Computed values

When Pb<sub>7</sub>Se<sub>6</sub>Te (space group R3m) is calculated with rev-vdW-DF2 (remark: doubtful: it includes the strain energy of another functional's geometry), the ΔE<sub>f</sub> is -0.31 eV/atom. We ran GGA-PBEsol on Sc<sub>3</sub>Ru<sub>2</sub>Al (space group P4/mmm) and found that its ΔE<sub>f</sub> is -0.56 eV/atom. When Ba4SiGe3O12 (space group P1) is calculated with GGA-PBEsol, the ΔE<sub>f</sub> is -2.52 eV/atom. We ran optB88-vdW on Zr<sub>2</sub>Se (space group P6<sub>3</sub>/mmc) and found that its ΔE<sub>f</sub> is -0.91 eV/atom.